{"formula": "Cd1 Pb1 Se1 Te1", "sg": "R3m", "case": "under uniaxial strain of +3% in the [112̄0] direction", "xc": "DFT (r2SCAN)", "volume [Å³ per atom]": 29.0}
{"formula": "cubic Laves phase ScAl₂", "case": "under uniaxial strain of +0.75% in the [111] direction", "xc": "DFT-PBEsol", "lattice constant a [Å]": 7.538, "density [g/cm³]": 3.068, "mean distance to the nearest neighbour [Å]": 2.813, "shortest distance from Sc to its first shell of neighbours [Å]": 3.117, "longest distance from Sc to its first shell of neighbours [Å]": 3.279, "mean transverse strain [%]": -0.153, "observed": "unstrained ScAl2 (Cu2Mg type, Fd-3m): a = 7.58 Å; unstrained ScAl2 (Fd-3m): density = 3.017 g/cm³ (X-ray density)"}
{"formula": "Al4S3Se3", "sg": "P2/m", "xc": "PBE+D3(BJ)", "volume [Å³ per atom]": 19.8}
{"formula": "Cd2 Cs1 F6 Rb1", "sg": "Fm3̄m", "case": "under uniaxial strain of +1% in the [111] direction", "xc": "DFT-PBE", "calculated smallest direct gap [eV]": 3.185}
{"formula": "C7 Mn4 Ta3", "sg": "Cmcm", "xc": "DFT-PBE", "formation energy [eV per atom]": 0.20}
{"formula": "Au1 Ga1 Se2", "sg": "P3m1", "xc": "DFT-PBE", "formation energy [eV per atom]": -0.24}
{"formula": "Ag1 Co2 Ni2", "sg": "R3̄m", "xc": "EAM (force field)", "lowest optical phonon at the zone centre (negative if imaginary) [cm⁻¹]": 60.70}
{"formula": "Mo3 Se8 W1", "sg": "Pmm2", "case": "under biaxial strain of -0.75% in the (010) plane", "xc": "r²SCAN+rVV10", "longest distance from W to its first shell of neighbours [Å]": 2.529}
{"formula": "Hf1 S4 Zr1", "sg": "P2/m", "xc": "PBE+D3(BJ)", "remark": "without LO-TO splitting", "highest zone-center phonon frequency [cm⁻¹]": 329}
{"formula": "yttrium nickel borocarbide", "sg": "I4/mmm", "case": "ε_biax = +3% in the (110) plane, all other strains zero", "xc": "DFT-PBEsol", "density of states within about 0.2 eV of the Fermi level [states/eV per atom]": 0.505, "energy relative to the unstrained cell [meV/atom]": 25.84, "mean in-plane stress, positive in tension [GPa]": 12.22}
{"formula": "Ba3SrZr2Nb2O12", "sg": "I4mm", "case": "+1% uniaxial strain along [001]", "xc": "DFT (r2SCAN)", "density of states within about 0.4 eV of the Fermi level [states/eV per atom]": 0.204}
{"formula": "Ge1 Si7", "sg": "Pmm2", "case": "at a pressure of 2 GPa", "xc": "DFT-PBEsol", "calculated band gap [eV]": 0.37}
{"formula": "Ag2 Au1 In1", "sg": "Fm3̄m", "case": "at a pressure of 6 GPa", "xc": "DFT-PBE", "lattice constant a [Å]": 6.600, "density [g/cm³]": 12.19, "mean distance to the nearest neighbour [Å]": 2.858, "shortest distance from Ag to its first shell of neighbours [Å]": 2.858, "longest distance from Ag to its first shell of neighbours [Å]": 2.858, "change in volume [%]": -5.566}
{"formula": "WS3", "sg": "Pm-3m", "xc": "DFT (LDA)", "density of states within about 0.2 eV of the Fermi level [states/eV per atom]": 0.613, "mean Fermi velocity [10⁵ m/s]": 5.694}
{"formula": "As2 La1 Ru3", "sg": "P6/mmm", "case": "under biaxial strain of -1.6% in the (0001) plane", "xc": "DFT-PBEsol", "strain normal to the (0001) plane [%]": 1.268}
{"formula": "Ga1 In1 O6 Sn2", "sg": "R3", "xc": "SevenNet-0 (machine-learned potential)", "bulk modulus [GPa]": 140}
{"formula": "Si6 Ta2 Ti1", "sg": "C222", "case": "under uniaxial strain of +1.6% in the [100] direction", "xc": "PET-MAD-S 1.6 (machine-learned potential)", "energy relative to the unstrained cell [meV/atom]": 3.153, "uniaxial stress, positive in tension [GPa]": 4.527}
{"formula": "antifluorite dimagnesium germanide", "xc": "AM05", "volume [Å³ per atom]": 21.5}
{"formula": "Ge1 Ni3 Pd3 Si2", "sg": "P6̄", "case": "under biaxial strain of -2% in the (0001) plane", "xc": "DFT-PBEsol", "lattice constant a [Å]": 6.027, "lattice constant c [Å]": 3.570, "density [g/cm³]": 9.229, "mean distance to the nearest neighbour [Å]": 2.347, "shortest distance from Ni to its first shell of neighbours [Å]": 2.302, "longest distance from Ni to its first shell of neighbours [Å]": 2.327}
{"formula": "As1 Cd2 P1 Te6", "sg": "Cm", "case": "under uniaxial strain of -1.5% in the [010] direction", "xc": "PBE+D3(BJ)", "volume [Å³ per atom]": 30.3}
{"formula": "Al1 Ga2 O6 Sc1", "sg": "P1", "xc": "PET-OMAD-S+D3(BJ) (machine-learned potential)", "volume [Å³ per atom]": 10.6}
{"formula": "B1 Lu1 Ru1", "sg": "P6̄2m", "case": "under biaxial strain of +2% in the (0001) plane", "xc": "DFT-PBEsol", "volume [Å³ per atom]": 14.0}
{"formula": "Mg2Zn3S4Se", "sg": "R3m", "xc": "rev-vdW-DF2", "calculated smallest direct gap [eV]": 1.437}
{"formula": "CsRbPt3S4", "sg": "Cmcm", "xc": "MACE-MPA-0+D3(BJ) (machine-learned potential)", "transverse speed of sound in a polycrystal [km/s]": 1.255, "elastic Debye temperature [K]": 145.6}